Calculated properties

crystal; case; functional; remark; result
clean W(110) surface; "reaction Mo(PhEt)2 → C16H19Mo* + H* (by C-H scission; Mo(PhEt)2 = bis(ethylbenzene)molybdenum) at a full inhibitor layer of 3-hexyne (bound by hexyne → C6H9* + ½ H2; 3.4 per nm²), less one molecule per cell,, 1.48 nm² supercell, gas pressure 10 Pa"; transition-state theory on r2SCAN+rVV10; "not checked against measurements; a structure isn't fully relaxed; assumes that the H is carried off; with estimated vibrations"; "log10 of the site-normalised net rate (s⁻¹) at 150 °C, parallel reactions not considered 3.2; log10 of the site-normalised net rate (s⁻¹) at 250 °C, parallel reactions not considered 2.1; log10 of the site-normalised net rate (s⁻¹) at 350 °C, parallel reactions not considered 1.3"
methylated amorphous SiO2 with 2.8 × 10¹⁴ Si-CH3/cm² and 1.4 × 10¹⁴ OH/cm² (SiOCH model); "reaction [C5H15N2Si]* + Ru(tmm)(CO)3 → [C5H15N2Si]Ru(tmm)(CO)2* + CO (Ru(tmm)(CO)3 = tricarbonyl(trimethylenemethane)ruthenium) at a full inhibitor layer of tris(dimethylamino)(methyl)silane (bound by SiMe(NMe2)3 + H* → SiC5H15N2* + C2H7N; 0.7 per nm²), 1.45 nm² supercell, gas pressure 10 Pa"; transition-state theory on optB88-vdW//r2SCAN+rVV10; "not checked against measurements; an unconfirmed saddle; one patch of a glass that a learned potential made; the slab may have a lower form; with estimated vibrations"; "log10 of the site-normalised net rate (s⁻¹) at 150 °C, parallel reactions not considered -16.1; log10 of the site-normalised net rate (s⁻¹) at 250 °C, parallel reactions not considered -13.2; log10 of the site-normalised net rate (s⁻¹) at 350 °C, parallel reactions not considered -11.1"
β-phase Si3N4 (0001) facet with areal densities [Si-H] = 6.0 nm⁻² and [NH] = 6.0 nm⁻²; reaction Si-H* + SiMe3(NMe2) → Si-NMe2* + SiHMe3 (SiMe3(NMe2) = (dimethylamino)trimethylsilane), 1.50 nm² supercell, gas pressure 10 Pa; transition-state theory on r2SCAN+rVV10; "this method missed its lab check on sticking probabilities; with estimated vibrations"; "log10 of the site-normalised net rate (s⁻¹) at 150 °C, parallel reactions not considered -23.4; log10 of the site-normalised net rate (s⁻¹) at 250 °C, parallel reactions not considered -19.6; log10 of the site-normalised net rate (s⁻¹) at 350 °C, parallel reactions not considered -17.0; log10 of the site-normalised net rate (s⁻¹) at 450 °C, parallel reactions not considered -15.0"
bare TiN(100); "reaction [C4H9S]* + TiCl4 → Cl* + [C4H9S]TiCl3 at a full inhibitor layer of butanethiol (bound by BuSH → C4H9S* + ½ H2; 5.6 per nm²), less one molecule per cell,, 1.78 nm² cell, gas at 10 Pa"; transition-state theory on r2SCAN+rVV10; "not checked against measurements; from a constrained structure, not a true saddle; its electronic state is in doubt; the reference layer relaxed to a lower form; with estimated vibrations"; "log10 of the site-normalised net rate (s⁻¹) at 150 °C, parallel reactions not considered -7.1; log10 of the site-normalised net rate (s⁻¹) at 250 °C, parallel reactions not considered -6.0; log10 of the site-normalised net rate (s⁻¹) at 350 °C, parallel reactions not considered -5.2"
bare Ru(0001); "reaction Hf(NMe2)4 → C8H23HfN4* + H* (by C-H scission; Hf(NMe2)4 = tetrakis(dimethylamido)hafnium) at a full inhibitor layer of diethyl sulfide (bound by Et2S → C2H5S* + C2H5*; 2.5 per nm²), 1.57 nm² cell, gas at 10 Pa"; transition-state theory on optB88-vdW//r2SCAN+rVV10; "not checked against measurements; assumes that the H is carried off; the inhibitors move aside, over an unknown barrier; with estimated vibrations"; "log10 of the site-normalised net rate (s⁻¹) at 150 °C, parallel reactions not considered -8.0; log10 of the site-normalised net rate (s⁻¹) at 250 °C, parallel reactions not considered -7.7; log10 of the site-normalised net rate (s⁻¹) at 350 °C, parallel reactions not considered -7.5"
amorphous Al2O3 with 7.2 OH/nm²; "reaction [C4H7O2]* + Mo(CO)6 → [C4H7O2]Mo(CO)5* + CO at a full inhibitor layer of butanoic acid (bound by nPrCOOH + OH* → C4H7O2* + H2O; 4.5 per nm²), 1.11 nm² supercell, gas pressure 10 Pa"; transition-state theory on r2SCAN+rVV10; "not checked against measurements; one patch of a glass that a learned potential made; the slab has a lower form; with estimated vibrations"; "log10 of the site-normalised net rate (s⁻¹) at 150 °C, parallel reactions not considered -14.7; log10 of the site-normalised net rate (s⁻¹) at 250 °C, parallel reactions not considered -11.9; log10 of the site-normalised net rate (s⁻¹) at 350 °C, parallel reactions not considered -10.0"
bare Cu(111); "reaction HfCp(NMe2)3 → C11H22HfN3* + H* (by C-H scission; HfCp(NMe2)3 = (cyclopentadienyl)tris(dimethylamido)hafnium) at a full inhibitor layer of butanethiol (bound by BuSH → C4H9S* + ½ H2; 6.1 per nm²), 1.48 nm² cell, gas at 10 Pa"; transition-state theory on rev-vdW-DF2//r2SCAN+rVV10; "not checked against measurements; a surface atom is drawn up, over an unknown barrier; from a constrained structure, not a true saddle; the final products' energy is unknown; with estimated vibrations"; "log10 of the site-normalised net rate (s⁻¹) at 150 °C, parallel reactions not considered -48.3; log10 of the site-normalised net rate (s⁻¹) at 250 °C, parallel reactions not considered -39.5; log10 of the site-normalised net rate (s⁻¹) at 350 °C, parallel reactions not considered -33.6"
Cu2O(100) with 5.6×10¹⁴ cm⁻² bridging OH (copper native oxide model); reaction butanal → C4H7O* + H* (by C-H scission), 1.43 nm² supercell, gas pressure 10 Pa; transition-state theory on rev-vdW-DF2//r2SCAN+rVV10; "this method missed its lab check on sticking probabilities; a by-product's leaving isn't counted; the product can fall back, so it assumes a further step that takes 1 s; with estimated vibrations"; "log10 of the site-normalised net rate (s⁻¹) at 150 °C, parallel reactions not considered -14.0; log10 of the site-normalised net rate (s⁻¹) at 250 °C, parallel reactions not considered -14.1; log10 of the site-normalised net rate (s⁻¹) at 350 °C, parallel reactions not considered -14.1; log10 of the site-normalised net rate (s⁻¹) at 450 °C, parallel reactions not considered -14.2"